First-principles data

r²SCAN gives the (301) surface plane of Ir4BaSb12 (#204) a γ_surf of 0.77 J/m^2.
r²SCAN predicts that Sc3Co2C3 (I4/mmm) has a mass density of 4.59 g/cc, a formation energy with respect to competing phases of 110 meV per atom, a cohesive energy (E_coh) of 5.90 eV per atom and a N(E_F) of 0.29 per eV per atom.
r²SCAN predicts that Ni6IrCu (Fm-3m) has a mass density of 11.25 g/cc, a formation energy with respect to competing phases of 22 meV per atom, a cohesive energy (E_coh) of 4.85 eV per atom and a N(E_F) of 1.04 per eV per atom.
HSE predicts that SbAs3 (#8) has a calculated direct band gap of 0.40 eV and a calculated SOC-corrected band gap of 0.36 eV.